Within DFT-PBEsol, hexagonal InAlO3 (P63/mmc, no. 194) (+1% uniaxial strain along [0001], other dimensions held) is found to have a mean distance to the nearest neighbour of 1.948 Å, a shortest distance from In to its first shell of neighbours of 2.181 Å and a longest distance from In to its first shell of neighbours of 2.181 Å.
tetragonal perovskite strontium zirconium oxide (-3% uniaxial strain along [110]) was studied in DFT-PBE (remark: doubtful), where its hole mass (harmonic mean over directions) equals 0.774 m_e.
orthorhombic Sn2GeSi5 (Cmm2, no. 35) was studied in PET-OMAD-S (machine-learned potential), where its volume equals 23.5 Å³/atom.
Sn2SSe3 (P2/m) (+3.6% biaxial strain in the (001) plane) was studied in PBE+D3(BJ), where its energy relative to the unstrained cell equals 21.07 meV/atom and its mean in-plane stress, positive in tension equals 3.558 GPa.
Within PBE0@PBE, In2GaAl3N6 (Cm) is found to have a computed band gap of 3.26 eV.
Within DFT-PBEsol, KLiTa2O6 (R32) is found to have a mean electron effective mass of 0.48 m_e.
Measurements on CrN (Fm-3m) find a density of 6.12 g/cm³ (fcc) and a = 4.15 Å (cubic, 298 K). rock-salt CrN (Fm-3m) was studied in DFT-PBEsol (remark: not the ground state), where its density equals 6.577 g/cm³, its mean distance to the nearest neighbour equals 2.027 Å, its lattice constant a equals 4.055 Å and its mean distance from the Cr site to its 6 nearest neighbours equals 2.027 Å.
Within DFT-PBE, hexagonal NbTaN2 (P-6m2, no. 187) (-1.5% biaxial strain in the (0001) plane) is found to have a volume of 10.5 Å³/atom.
Within PET-OMat-S (machine-learned potential), trigonal Ru3Ir2Co (P-3m1, no. 164) (+0.75% uniaxial strain along [0001]) is found to have an energy relative to the unstrained cell of 1.233 meV/atom and a uniaxial stress, positive in tension of 3.810 GPa.
In the lab, NbN (hexagonal) shows a formation enthalpy of -56.8 kcal/mol. Within DFT (LDA), delta-niobium(III) nitride (remark: doubtful: it includes the strain energy of another functional's geometry) is found to have a formation energy of -1.42 eV/atom.
Within PET-OMat-S (machine-learned potential), orthorhombic Ga3As2Sb (C222, no. 21) is found to have a volume of 25.8 Å³/atom.
rhombohedral GaAl3O6 (R3, no. 146) (+1.5% uniaxial strain along [0001]) was studied in PET-OMAD-S (machine-learned potential), where its energy relative to the unstrained cell equals 2.141 meV/atom and its uniaxial stress, positive in tension equals 5.272 GPa.